Simulation summary

When an N atom (bonded to 2 C and Hf, and to Al of the surface) of intact adsorbed HfCp(NMe2)3 on bare NiAl(110) (coverage 1.08 per nm²) is calculated with RPBE ΔSCF on r2SCAN+rVV10 geometries (remark: not checked against measurements; the hole is probably overscreened in this small cell), the core-level N 1s binding-energy shift (relative to N bonded to 2 C and Hf in gaseous HfCp(NMe2)3, a mean over 3 such atoms, after adding the adsorbate-free surface's work function) is 0.63 eV.
We ran DD-PBE0 on an interstitially incorporated N2 molecule in amorphous-phase InGaZnO4 (remark: a learned potential made the glass; not checked against measurements; a lower hop is often missed; one hop doesn't show how mobile it is) and found that its standard deviation of the lowest single-hop N2 migration barrier over void-adjacent sites in charge state 0 is 0.92 eV.
We ran HSE06 on r2SCAN geometries on an In atom (bonded to 6 O at 2.16 to 2.24 Å) in amorphous In-Zn-O with In:Zn = 5:1 (defect-free, quenched sample 7) (remark: such values missed their lab check, which had only other elements; a learned potential made the glass) and found that its quadrupole coupling constant C_Q of ¹¹⁵In is -139 MHz.
When the reaction H* + H* → H2(g) (recombinative desorption) at two top atoms that face each other across a trough (Ga-H and Sb-H) on otherwise unpassivated GaSb(110) surface (1.58 nm² cell) is calculated with transition-state theory on r2SCAN+rVV10 (remark: this method missed its lab check on barriers), the decadic logarithm of the kinetic constant for passing over the barrier, k in s⁻¹, at 400 °C is 8.6, the decadic logarithm of the kinetic constant for passing over the barrier, k in s⁻¹, at 550 °C is 9.4 and the decadic logarithm of the kinetic constant for passing over the barrier, k in s⁻¹, at 700 °C is 9.9.
We ran r2SCAN on HSE06 geometries on a Rh substitutional on Si in 4H-SiC (4H polytype, charge 0, spin 1/2, on the hexagonal site of Si, about Cs symmetry, nucleus: Rh with 4 C at 1.98 to 2.06 Å, part of the defect and with the most spin) (remark: transition-metal guests' couplings missed their lab check; the orbital term is left out, and may be large) and found that its ¹⁰³Rh isotropic hyperfine parameter a is 22.9 MHz and its anisotropic ¹⁰³Rh hyperfine constant b (A∥ = a + 2b) is -21.2 MHz.
We ran PBEsol ΔSCF on r2SCAN+rVV10 geometries on a C atom (in CH3; bonded to 3 H, and to Ti of the surface) of the adsorbed product of the step AlMe2(OiPr) → AlMe(OiPr)* + Me* on clean TiN(100) surface (coverage 0.86 per nm²) (remark: its lab check passed, but had no case like this; the program warned about the relaxation's electronic state; the product may have lower forms; the hole is probably overscreened in this small cell) and found that its C 1s core-level binding energy relative to E_F (calibrated against one experimental peak) is 283.18 eV.
When Hf migration by the vacancy mechanism in V2AlC [P63/mmc] (on Al's site, paired with a vacancy of Al) is calculated with PBEsol on r2SCAN geometries (remark: not checked against measurements; activation energies built on it missed their lab check), the migration energy in the (001) plane is 0.88 eV and the energy of the highest solute–vacancy exchange transition state above the lowest-energy solute–vacancy pair is 0.86 eV.
When the Nb–vacancy pair in W (in the lowest form on its migration path) is calculated with DFT-PBEsol (remark: this method missed its lab check), the lowest eigenvalue of the elastic dipole tensor (positive for lattice expansion) is -9.1 eV, the intermediate eigenvalue of the elastic dipole tensor (positive for lattice expansion) is -7.3 eV and the largest eigenvalue of the defect force-dipole tensor (positive when the defect expands the lattice) is -7.3 eV.
When La on Zr's site in HfZrO4 [Pc] (net spin 2 μB at charge +1 and 1 μB at charge 0) is calculated with hybrid DFT (HSE06) (remark: the same atoms are lower as another defect; such energies were too low in their lab check), the vertical transition energy for radiative electron capture, initial charge state +1 is 3.67 eV.
We ran HSE06 on r2SCAN geometries on a Zn atom (neighbours O at 1.95, 2.01 and 2.02 Å; H at 1.68 Å; nearest metal Zn at 2.67 Å; 1.68 Å from the defect) at interstitial H (charge -1; as H on metal; nearest metals Zn at 1.7 Å, Zn at 1.9 Å, Zn at 2.5 Å, Zn at 2.8 Å and Zn at 3.1 Å) in non-crystalline In–Ga–Zn oxide with [In]:[Ga]:[Zn] = 2:1:3 (remark: such values missed their lab check; a learned potential made the glass; usually not the lowest form at this charge; includes a lasting rearrangement of the glass) and found that its ⁶⁷Zn NMR quadrupolar coupling parameter C_Q is 17.8 MHz and its electric field gradient asymmetry parameter is 0.53.
We ran DFT (r2SCAN) on an O atom (of a hydroxyl; neighbours Zn at 1.93 Å (which has 4 O), In at 2.27 Å (7 O), Zn at 2.36 Å (5 O); H at 0.986 Å; 0.99 Å from the defect) at interstitial H (charge -1; as a hydroxyl; nearest metals Zn at 2.2 Å, Zn at 2.4 Å, Zn at 2.5 Å, In at 2.7 Å and In at 2.7 Å) in amorphous In-Zn oxide (In:Zn = 1:2) (remark: not checked against measurements; a learned potential made the glass; metals trap two of the electrons, and in HSE06 such forms are almost never as stable as charge +1; includes a lasting rearrangement of the glass; without the cell's charged background, about 0.2 eV higher per unit of positive charge; with the core hole its sign may differ) and found that its initial-state oxygen 1s core-electron binding energy minus its mean value in the film without defects is 0.00 eV and its initial-state contribution to the O 1s binding energy shift, referenced to the same atom with no defect present is 0.06 eV.
When CH3O adsorbed on Ru(0001) precovered with 2.0 CH2CHCHCH2 per nm² (1.02 nm² cell) is calculated with optB88-vdW//rev-vdW-DF2 (remark: the same calculation in rev-vdW-DF2 missed its lab check on clean surfaces), the formation energy relative to CH4(g), H2O(g) and H2(g) is 0.40 eV and the adsorption energy penalty vs. the clean surface (positive = weaker binding) is 0.12 eV.
When a pair made of H in an interstitial position and a Cl substitutional on O in monoclinic ZrO2 [P21/c] (charge -1, spin 1/2, on the O site with 3 Zr at a mean 2.09 Å, about C1 symmetry, nucleus: Zr with 7 O at 2.05 to 2.28 Å, 3.17 Å from the atom with the most spin) is calculated with hybrid DFT (HSE06), the net spin within the atom's Voronoi cell is 0.118 electrons, the s-orbital spin population in the atom's PAW sphere is 0.007 electrons, the d contribution to the site's PAW-sphere spin magnetisation is 0.083 electrons and the f component of the site's PAW-sphere spin magnetisation is 0.001 electrons.
We ran LAK on r2SCAN geometries on an O atom (bonded to 3 Ga; 3.66 Å from the defect) at an O vacancy holding two H (charge +2; as one H on metal and a hydroxyl; the missing O was bonded to 2 Ga and 2 Zn; nearest metals Ga at 1.9 Å, Zn at 1.9 Å, Ga at 2.4 Å, Zn at 2.5 Å and Zn at 3.3 Å) in amorphous Ga-Zn-O with Ga:Zn = 2:1 (remark: such values missed their lab check; a learned potential made the glass) and found that its C_Q (e²qQ/h) of ¹⁷O is 4.76 MHz.
We ran r2SCAN+rVV10//rev-vdW-DF2 on the reaction CO* → C* + O* on Si/Ti-terminated C54-TiSi2(131) (axes a < b < c) (remark: not checked against measurements; the surface itself rearranges) and found that its reaction energy relative to isolated adsorbed species, without coadsorbate interactions is -1.25 eV.
When an O atom (bonded to 4 Zn; 2.93 Å from the defect) at an O vacancy holding two H (charge +2; as one H on metal and a hydroxyl; the missing O was bonded to 4 Zn; nearest metals Zn at 1.7 Å, Zn at 2.0 Å, Zn at 2.2 Å, Zn at 2.6 Å and In at 3.1 Å) in amorphous In-Zn-O with In:Zn = 1:5 is calculated with HSE06 on r2SCAN geometries (remark: such values missed their lab check; a learned potential made the glass; includes a lasting rearrangement of the glass; the sign means little, as η is near 1), the C_Q (e²qQ/h) of ¹⁷O is 2.21 MHz.
We ran ωB97M-V/SMD//B3LYP-D4 with no outer waters and a literature proton hydration energy on the aqueous-phase conversion of [TaO(H3SiO4)(OH)3(H2O)]⁻ to [TaO(H2SiO4)(OH)3(H2O)]²⁻ with release of H⁺ (ligand, in any protonation state: silicate) (remark: this method missed its lab check; the method's mean absolute error on like measurements is 4.1 log units) and found that its pK_a at 25 °C is 12.5 and its Δ_rG° at 25 °C is 71.1 kJ mol⁻¹.
When the protonolysis reaction Al(C2H5)Cl2(g) + HCl(g) → AlCl3(g) + C2H6(g) is calculated with transition-state theory with Eckart tunneling on ωB97M-V//ωB97X-D3(BJ) (remark: this method missed its lab check on rates), the common logarithm of the limiting high-pressure reaction probability per collision at 100 °C is -6.0, the common logarithm of the limiting high-pressure reaction probability per collision at 200 °C is -5.6, the common logarithm of the limiting high-pressure reaction probability per collision at 300 °C is -5.3 and the common logarithm of the limiting high-pressure reaction probability per collision at 400 °C is -5.1.
We ran RPBE on rescaled r2SCAN geometries on a freestanding 1.17-nm-thick (101)-oriented thin film of Ta2Si [I4/mcm] (18 atomic layers, both faces Ta-terminated and cut 0.34 Å above the next Si layer) (remark: not checked against measurements) and found that its formation energy per atom relative to the parent bulk crystal at 0 K is 0.419 eV atom⁻¹ and its excess energy per unit nominal surface area at 0 K is 2.41 J/m^2.
We ran r2SCAN+rVV10 on HfO2 in the tetragonal P42/nmc structure with Ba replacing 6.25% of the cations, charge-balanced by vacancies on 3.12% of the O sites (clamped to the polar phase's (001) plane at -2% biaxial strain, in its own lowest orientation, one quasi-random Hf30Ba2O62 cell) (remark: this method missed its lab check; the tetragonal cell is distorted, and is tetragonal only on average) and found that its average low-frequency dielectric constant at constant strain is 25.1, its static relative permittivity perpendicular to the film (constant strain, fourfold axis normal to the film) is 22.1, its lowest principal static κ at fixed strain is 21.3, its median principal value of the static relative permittivity tensor, constant strain is 26.7 and its maximum principal value of the clamped static dielectric tensor (constant strain) is 27.3.
We ran HSE06 on r2SCAN geometries on an O atom (bonded to 2 Ga and 1 Zn at 1.85 to 2.04 Å) in amorphous Ga-Zn-O with Ga:Zn = 1:2 (defect-free, quenched sample 4) (remark: such values missed their lab check; a learned potential made the glass) and found that its C_Q (e²qQ/h) of ¹⁷O is 5.12 MHz.
We ran B3LYP-D4/C-PCM on the fifth transition state in the aqueous cleavage of the Si-N bond of Si(NH2)F2-N(SiH3)2 (a cluster model of silicon nitride) by H2PO4⁻ (3 further explicit waters, etchant at 1 mol/L, associative path; at this point: H transfer) and found that its Si–N distance to the leaving group is 1.925 angstrom and its imaginary frequency magnitude is 999 1/cm.
When the Si–C bond-breaking reaction of SiF3-CH2Si(OH)3 (a cluster modeling SiC or SiCO) with OH⁻ in water (3 further explicit waters, etchant at 1 mol/L, associative path) is calculated with ωB97M-V/C-PCM//B3LYP-D4 (remark: this method missed its lab check), the G_rel of the reactant complex (RC) at 25 °C, with the infinitely separated reactants set to zero is -16.7 kJ mol⁻¹, the Gibbs energy of the first transition state relative to the separated reactants (2 Si-O bonds form and H transfer, 25 °C) is 30.4 kJ/mol, the ΔG(INT) vs. separated reactants (adduct, 25 °C) is -26.6 kJ mol⁻¹, the Gibbs free energy of TS2 (Si–C bond cleavage with H transfer) relative to the separated reactants at 25 °C is 71.0 kJ mol⁻¹ and the G_rel of the product complex (25 °C, reference: infinitely separated reactants) is -171.5 kJ mol⁻¹.
We ran rev-vdW-DF2 on the band of the Hf-O stretch of OH bonded to Hf (one mode per cell) at the reacting site after the step O-Hf(NEtMe)(OH)2* + H2O → O-Hf(OH)3* + HNEtMe (earlier: Hf(NEtMe)4 binds at O-H and loses NEtMe as HNEtMe, then H2O replaces the grafted group's NEtMe with OH, releasing HNEtMe (twice)) on hydroxylated α-cristobalite SiO2(101) (single silanols, 4.9 OH/nm²) (1.6 nm² cell) (remark: the product may have lower forms) and found that its average length of the stretching bonds is 1.928 angstrom.